MgPb (1 0 0) [Pmma], film 8.0 angstroms in thickness by DFT (PBE) (remark: doubtful: the k-mesh, or the interpolation on it, may be too coarse) → density of states within about 0.2 eV of the Fermi level 0.633 states/eV per atom
zinc blende iron mononitride (1 1 0), film 22.1 angstroms in thickness by DFT (PBEsol) (remark: doubtful) → surface energy 1.67 J/m2